According to rev-vdW-DF2, the band of the Si-O stretch of OH bonded to Si (the lower in wavenumber of 2 such; one mode per cell) at the reacting site before the step O-H* + O-SiCl3* → (O)2SiCl2* + HCl (earlier: SiCl4 binds at O-H and loses Cl as HCl) on OH-terminated amorphous SiO<sub>2</sub> (4.1 OH nm⁻²) (1.5 nm² cell) (remark: not checked against measurements; one small patch, and a learned potential made the glass) has an infrared intensity I<sub>⊥</sub> (per cell, field perpendicular to the surface plane) of 9.5 km/mol.